Computed values

calcite-type ScBO3 in R-3c by r²SCAN → per-atom electron population of the occupied Sc(3d) states 1.1, occupied Sc 3d band centre relative to the VBM -2.93 eV, per-atom electron population of the occupied B(2p) states 1.0, occupied B 2p band centre relative to the VBM -4.31 eV, per-atom electron population of the occupied O(2p) states 5.0, occupied O 2p band centre relative to the VBM -2.56 eV
ordered CaMg0.5Zn1.5Al2 in P-4m2, No. 115 by r²SCAN → ħω_p 5.40 eV, √⟨v_F²⟩ 7.78 ×10⁵ m/s, ρ_0 × λ 13.9 ×10⁻¹⁶ Ω m², plasma frequency along the direction where it is lowest 3.53 eV, highest plasma frequency ω_p in any direction 6.13 eV, best-axis ρλ 11.0 ×10⁻¹⁶ Ω m²
ordered AlTeI0.5Br0.5 in Cm, No. 8 by r²SCAN+rVV10 → Br NQCC (absolute value) 230 MHz, maximum bromine nuclear quadrupole resonance (NQR) frequency 115 MHz
SnInTmBr6 in P312, No. 149 by r²SCAN+rVV10 shifted to the HSE06 gap → long-wavelength refractive index 2.09, optical dielectric constant 4.38, n(589 nm) 2.21, birefringence Δn at long wavelengths 0.051, optical birefringence at 589 nm 0.058, Abbe no. 13
Ga3Ir4Co in I4/mmm, No. 139 by r²SCAN → R(450 nm) 50 %, R(550 nm) 49 %, R(633 nm) 50 %, R(650 nm) 50 %
PtNi in P4/nmm, No. 129 by r²SCAN → rigidity modulus 92.5 GPa, E 246 GPa, Poisson ratio (ν) 0.33, crystallographic density D_x 16.1 g/cm3, bulk modulus −V(∂P/∂V) 238 GPa, universal anisotropic index 0.78
τ-boride Ni21Zr2B6 by r²SCAN → imaginary part of the interband dielectric function at 0.5 eV 86, imaginary part of the interband dielectric function at 0.75 eV 72, imaginary part of the interband dielectric function at 1 eV 44, imaginary part of the interband dielectric function at 1.25 eV 26, imaginary part of the interband dielectric function at 1.5 eV 26, imaginary part of the interband dielectric function at 2 eV 20
ZnAuAgMn in F-43m, No. 216 by r²SCAN → density of states at the Fermi level with spin-orbit coupling 0.35 per eV per atom
NaLiNb2Te4 in P-3m1 by r²SCAN shifted to the HSE06 gap → long-wavelength refractive index 3.72, optical dielectric constant 13.8, n(589 nm) 4.02, birefringence Δn at long wavelengths 0.851, optical birefringence at 589 nm 1.134, direct absorption onset at α = 1 μm⁻¹ 1.15 eV
IrRhTi4 in P4/mmm, No. 123 by r²SCAN → zz component of the Rh electric-field-gradient tensor in its principal axis system -1.21 ×10²¹ V/m², EFG asymmetry parameter η at the Rh site 0.00
AlGa2Au4Sr in R-3m, No. 166 by r²SCAN → V/N 20 Å^3/atom
Pt5MnSc4 in P4/mmm, No. 123 by r²SCAN → Mn-site μ_spin magnitude (incl. SOC) 4.20 Bohr magnetons, total spin magnetic moment with spin-orbit coupling 4.82 μB per formula unit